Calculated properties

Calculations on InBiO3 [Pcca] with HSE06 yield a calculated band gap of 2.5 eV.
Calculations on C8H5NO8U [C2/c] with HSE06 yield a calculated band gap of 4.2 eV.